Calculated properties

We ran r2SCAN+rVV10 on Ag2CdGeTe2Se2 in C2 and found that its average volume per atom is 29 Å³/atom.